DFT results

We ran r²SCAN+rVV10 on one V atom on free-standing pristine monolayer 1H-WSe2 (at the transition state for passing through) (remark: the spin state depends on the k-mesh; the top is a crossing of two electronic states) and found that its m_Hirshfeld(V) is 2.03 Bohr magnetons and its total magnetization is 3 Bohr magnetons.